First-principles data

When the Zr–C complex (ZrHf–CO) in baddeleyite-type hafnium(IV) oxide is calculated with HSE (remark: shallow levels aren't counted), the most negative thermodynamically stable charge state is -2 e.
We ran r²SCAN with HSE06 band edges on O on N's site in Si2ON2 in Cmc21 (in the growth that favours it most) (remark: further charges may be stable) and found that its defect formation energy ΔH$_{D}$,q (q = +1, E$_{F}$ = E$_{V}$) is -1.96 eV, its defect formation energy ΔH$_{D}$,q (q = 0, E$_{F}$ = E$_{V}$) is 2.67 eV and its defect formation energy ΔH$_{D}$,q (q = -1, E$_{F}$ = E$_{V}$) is 7.21 eV.